loss of the cyclic C(CHCH₃)CHCHCHCH ligand from adsorbed Ir(cyclo-C(CHCH₃)CHCHCHCH) to the Ir(211) surface, leaving Ir* was studied in RPBE//rev-vdW-DF2 (remark: the saddle has no imaginary mode on a rigid slab), where its activation energy from the adsorbed reactant equals 1.21 eV.

the bond scission of adsorbed MoF₂ that gives MoF* and F* on molybdenum (321) was studied in rev-vdW-DF2 (remark: this method missed its lab check), where its activation energy from the adsorbed reactant equals 0.02 eV.

Within rev-vdW-DF2, Al(CH₃)₃Cl* → Al(CH₃)₂Cl* + CH₃* on Al/Sc-terminated Al₃Sc(111) (remark: this method missed its lab check; an adsorbate has partly split) is found to have an activation energy from the adsorbed reactant of 0.49 eV.

Within optB88-vdW//rev-vdW-DF2, HfNCl₂* → HfNCl* + Cl* on Hf/N-terminated HfN(100) (remark: the same calculation in rev-vdW-DF2 missed its lab check; the program warned about an electronic state) is found to have an activation energy from the adsorbed reactant of 0.94 eV.

Within rev-vdW-DF2, the reaction CHNH2* → CHNH* + H* on Si-terminated C54-TiSi2(111) (remark: this method missed its lab check) is found to have an activation energy from the adsorbed reactant of 1.01 eV.

Within r²SCAN+rVV10//rev-vdW-DF2, the decomposition step of surface-bound cyclic C(CHCH₃)CHCHCHCH to cyclic C(CHCH₂)CHCHCHCH plus adsorbed H on Al/Co-terminated CoAl(110) (remark: the same calculation in rev-vdW-DF2 missed its lab check; the slab's lower magnetic state isn't used) is found to have an activation energy from the adsorbed reactant of 0.18 eV and an E_TS − E(gas-phase reactant) of -2.64 eV.

Within optB88-vdW//rev-vdW-DF2, the bond scission of adsorbed CHCHCHCHCO that gives CCHCHCHCO* and H* on cobalt (0001) (remark: the same calculation in rev-vdW-DF2 missed its lab check) is found to have an activation energy from the adsorbed reactant of 0.42 eV.

Within rev-vdW-DF2, HCO(a) → CH(a) + O(a) on the Al-terminated (100) face of RuAl (remark: this method missed its lab check) is found to have an activation energy from the adsorbed reactant of 0.47 eV.

Within rev-vdW-DF2, CHCHCC(a) → CHCCC(a) + H(a) on the Al-terminated (110) face of Al₃Ta (remark: this method missed its lab check; the surface itself rearranges) is found to have an activation energy from the adsorbed reactant of 2.00 eV.

Within RPBE//rev-vdW-DF2, CH₂C(CH₂)NC(CH₂)N dissociation into CH₂C(CH₂)N and CH₂CN on the Ni-terminated (100) surface of δ-Ni₂Si (lattice axes b < a < c) is found to have an activation energy from the adsorbed reactant of 0.96 eV.

Al(CH₃)Cl* → AlCl* + CH₃* on the Al-terminated γ-TiAl (110) surface was studied in rev-vdW-DF2 (remark: this method missed its lab check), where its activation energy from the adsorbed reactant equals 0.41 eV.

the reaction RhCp(CO)2* → Rh(cyclo[CCHCHCHCH])(CO)2* + H* on Rh(111) precovered with 10.2 O per nm² (lateral cell area: 1.57 nm²) was studied in r²SCAN+rVV10//rev-vdW-DF2 (remark: the same calculation in rev-vdW-DF2 missed its lab check on clean surfaces' barriers; the slab's lower magnetic state isn't used), where its activation energy from the adsorbed reactant equals 1.53 eV, its E_TS − E(gas-phase reactant) equals -1.46 eV and its change in transition-state energy from the clean surface, with both energies relative to the gas equals 1.74 eV.